Simulation summary

ωB97X-D3(BJ) predicts that CuCl + HBr → CuHBrCl (gas phase, oxidative addition) has a net charge on the Cu atom in reactant 1 by Hirshfeld partitioning of 0.42 e, a Br–H bond length (reacting bond, second reactant) of 1.42 angstrom, a Mayer bond order of the reacting Br-H bond in the second reactant of 0.99 and a Hirshfeld atomic charge q(Br) in the second reactant of -0.10 e.